Pb2SnTiO6 (lead tin titanium oxide) [#25], shear strain of +4.5% between the [100] and [001] directions by DFT-PBE -> avg. NN distance rNN 2.032 Å, shortest Ti–neighbor distance in the first coordination shell 1.738 Å, longest center-to-vertex distance in the Ti coordination polyhedron 1.738 Å
Cu2GaAl2 [P3m1], at 4 GPa by DFT-PBEsol -> unit cell dimension a 4.054 Å, c-axis lattice parameter 4.911 Å, ρ 5.957 g cm⁻³, avg. NN distance rNN 2.422 Å, shortest Al–neighbor distance in the first coordination shell 2.417 Å, longest center-to-vertex distance in the Al coordination polyhedron 2.915 Å